DFT results

When an F atom (bonded to W, and to Al of the surface; one of 2 alike) of intact adsorbed WF6 on AlN(0001) with 0.75 F per top-layer Al atom (adsorbed at a surface density of 1.00 × 10¹⁴ per cm²) is calculated with r²SCAN+rVV10 (remark: the slab has an unscreened polarization field; a bond of the surface opens), the bond length F-W is 2.08 Å, the bond length F-Al (to the surface) is 1.82 Å and the height above the adsorbate-free surface's top heavy atom is 0.0 Å.